Computed values

crystal	space group	system	theory	bulk modulus [GPa]
GdRhGa	C2/m, monoclinic	-	PET-OMat-S (machine-learned potential)	69
W3In	P4/mmm	-	HISS	215
LiCdSeH	R-3m, rhombohedral	-	PET-OMat-S (machine-learned potential)	25
GaYN2	P-3m1	-	MACE-MPA-0+D3(BJ) (machine-learned potential)	114
Ni₂In₃Bi	Fmm2, orthorhombic	-	PET-OMat-S (machine-learned potential)	72
Au₄Co₃IrTe₈	R-3m, rhombohedral	-	SevenNet-l3i5 (machine-learned potential)	75
Ge₃SSe₅	P31m, trigonal	on the lattice of Pt3SSe5	r²SCAN+D3(BJ)	60
ZrCrP	Pnma, orthorhombic	-	MACE-MPA-0 (machine-learned potential)	151
Ca2Cu2ZnO2S2	I4/mmm	-	MACE-MPA-0 (machine-learned potential)	82
Mn2In3	P4/m	on the lattice of Ti2In3	MACE-MPA-0 (machine-learned potential)	53
TiTa₂Mo₄	C2/m, monoclinic	-	EAM (force field)	215
NbRhCu₂Ni₂	Imm2, orthorhombic	-	DFT-r2SCAN	226
WAu₇	Fm-3m, cubic	-	PET-OMat-S (machine-learned potential)	151
LaPt₂Ni	P4/mmm, tetragonal	-	BEEF-vdW	117
CoCu₃Al₈	C222, orthorhombic	-	MACE-MPA-0 (machine-learned potential)	111
Zr3GeAs	Cmcm	-	DFT-r2SCAN	115
ScTiPbN	P-6m2, hexagonal	-	MACE-MPA-0 (machine-learned potential)	88
Ti3VC3N	R3m	-	PET-MAD-S 1.6 (machine-learned potential)	251
Mn₂Co₃Si	P6₃/mmc, hexagonal	-	MACE-MPA-0 (machine-learned potential)	152
ordered In₀.₅Al₀.₅N	Pmc2₁, orthorhombic	-	PET-OMAD-S (machine-learned potential)	161
Ti₂InTe₄	P2/m, monoclinic	on the lattice of Zr2InTe4	MACE-MPA-0 (machine-learned potential)	15
ScCrIr6	P4/mmm	-	DFT-PBEsol	310
IrPt₅	C2/m, monoclinic	at 16 GPa	DFT-PBEsol	386
BaSnCuSe₃	P2₁/m, monoclinic	-	MACE-MPA-0 (machine-learned potential)	32